First-principles data

## MgCdAt4 (P2221), 4 + 4 superlattice
HSE06 results
mean Cd–neighbor distance (4 nearest neighbors): 2.905 Å